Calculated properties

Within r²SCANh, La2InN3 in C2/c is found to have a total magnetic moment per atom of 0.00 μ_B/atom.
Al5 In1 Sb6 in Cm was studied in r²SCAN+rVV10, where its total magnetic moment per atom equals 0.00 μ_B/atom.